DFT results

At the DFT (PBEsol) level, SiGe in P21 (4 + 4 superlattice) shows a median optical transition energy E_med of 2.339 eV.